Computed values

DD-r2SCAN run on α-aluminium oxide, O vacancy complexed with Ga replacing Al (VO–GaAl), N↑ − N↓ equivalent to 1 μB at q = +1 and 0 μB at q = 0 (remark: one charge is never the lowest (negative U); such barriers missed their lab check, and real ones can be far lower) finished: Marcus electron-capture barrier, q = +1 = 1.90 eV, hole capture barrier Eb (classical, CCD, initial charge state q = 0) = 1.15 eV, Eb (Marcus), hole capture, q = 0 = 0.80 eV
HISS run on rutile TiO2 in P42/mnm, Ni on Ti's site, net spin 1 μB at charge +1 and 0 μB at charge 0 (remark: one charge is never the lowest (negative U); the spin is unsure; the same atoms are lower as another defect; a lower electronic state was found; depends on the cell's size; from an extrapolated curve; such barriers missed their lab check, and real ones can be far lower) finished: Marcus electron-capture barrier, q = +1 = 0.80 eV
HISS run on elemental silicon (Si), substitutional Te complexed with substitutional Al (TeSi–AlSi), N↑ − N↓ equivalent to 0 μB at q = +1 and 1 μB at q = 0 (remark: depends on the cell's size; such barriers missed their lab check, and real ones can be far lower) finished: Marcus electron-capture barrier, q = +1 = 0.01 eV
HSE06 run on disilicon dinitride oxide (Si2N2O) in Cmc21, No. 36, O-on-N antisite (ON), net magnetization 0 μB (q = -1), 1 μB (q = -2), metastable geometry for q = -2 (remark: one charge is never the lowest (negative U); one charge would lose its carrier to a band; from an extrapolated curve; such barriers missed their lab check, and real ones can be far lower) finished: Marcus electron-capture barrier, q = -1 = 0.43 eV
HISS run on 4H-carborundum in P63mc, No. 186, Ru in an interstitial position (Ru_i), N↑ − N↓ equivalent to 0 μB at q = +2 and 1 μB at q = +1 (remark: such barriers missed their lab check, and real ones can be far lower) finished: Marcus electron-capture barrier, q = +2 = 0.40 eV, hole capture barrier Eb (classical, CCD, initial charge state q = +1) = 1.44 eV, Eb (Marcus), hole capture, q = +1 = 2.17 eV
r2SCAN run on cubic Y2O3 in Ia-3, Cu on Y's site, on the Y site with 6 O neighbours at a mean 2.28 Å, net spin 2 μB at charge 0 and 1 μB at charge -1, in a metastable form at charge -1 (remark: the host also self-traps holes; such barriers missed their lab check, and real ones can be far lower) finished: Eb (Marcus), hole capture, q = -1 = 0.04 eV
r2SCAN run on β-trisilicon tetranitride in P63/m, No. 176, N vacancy complexed with P replacing Si (VN–PSi), N site surrounded by 3 Si atoms averaging 1.74 Å away, m_tot(q = -1) = 1 μB, m_tot(q = -2) = 0 μB (remark: one charge is never the lowest (negative U); other motions may carry the capture; the carrier changes its orbital on the way; such barriers missed their lab check, and real ones can be far lower) finished: Eb (Marcus), hole capture, q = -2 = 1.02 eV
r2SCAN run on gallium mononitride (GaN), Ga vacancy complexed with Ge replacing Ga (VGa–GeGa), N↑ − N↓ equivalent to 3 μB at q = +1 and 2 μB at q = 0 (remark: the spin is unsure; the carrier moves to other atoms on the way, and a lower barrier may exist; such barriers missed their lab check, and real ones can be far lower) finished: Marcus electron-capture barrier, q = +1 = 1.87 eV
DD-r2SCAN run on wurtzite beryllium monoxide, H in an interstitial position (H_i), net magnetization 0 μB (q = +1), 1 μB (q = 0), metastable geometry for q = 0 (remark: one charge is never the lowest (negative U); the carrier changes its orbital on the way; such barriers missed their lab check, and real ones can be far lower) finished: Marcus electron-capture barrier, q = +1 = 0.00 eV, hole capture barrier Eb (classical, CCD, initial charge state q = 0) = 2.26 eV, Eb (Marcus), hole capture, q = 0 = 1.50 eV
HSE06 run on h-boron nitride, Mg replacing B (MgB), N↑ − N↓ equivalent to 1 μB at q = 0 and 0 μB at q = -1 (remark: it has rearranged away from the named sites; such barriers missed their lab check, and real ones can be far lower) finished: Eb (Marcus), hole capture, q = -1 = 0.60 eV
DD-r2SCAN run on zinc monoxide (ZnO), Mo replacing Zn (MoZn), N↑ − N↓ equivalent to 0 μB at q = +4 and 1 μB at q = +3 (remark: an unsure charge correction; such barriers missed their lab check, and real ones can be far lower) finished: Marcus electron-capture barrier, q = +4 = 0.49 eV, hole capture barrier Eb (classical, CCD, initial charge state q = +3) = 0.04 eV, Eb (Marcus), hole capture, q = +3 = 0.04 eV
DD-r2SCAN run on monoclinic hafnium dioxide in P21/c, No. 14, W in an interstitial position (W_i), N↑ − N↓ equivalent to 1 μB at q = +3 and 0 μB at q = +2 (remark: the host also self-traps holes; such barriers missed their lab check, and real ones can be far lower) finished: Eb (Marcus), hole capture, q = +2 = 2.21 eV
HSE06 run on monoclinic gallia, Pd replacing Ga (PdGa), Ga site surrounded by 6 O atoms averaging 2.00 Å away, m_tot(q = +1) = 0 μB, m_tot(q = 0) = 1 μB (remark: such barriers missed their lab check, and real ones can be far lower) finished: Marcus electron-capture barrier, q = +1 = 0.06 eV
HISS run on zinc-blende GaAs in F-43m, Sn on Ga's site next to a vacancy of Ga, net spin 1 μB at charge -1 and 0 μB at charge -2 (remark: such barriers missed their lab check, and real ones can be far lower) finished: Marcus electron-capture barrier, q = -1 = 0.45 eV, Eb (Marcus), hole capture, q = -2 = 0.14 eV
HSE06 run on hexagonal lanthanum(III) oxide in P-3m1, No. 164, Ni replacing La (NiLa), N↑ − N↓ equivalent to 3 μB at q = 0 and 2 μB at q = -1 (remark: the carrier changes its orbital on the way; such barriers missed their lab check, and real ones can be far lower) finished: Marcus electron-capture barrier, q = 0 = 0.95 eV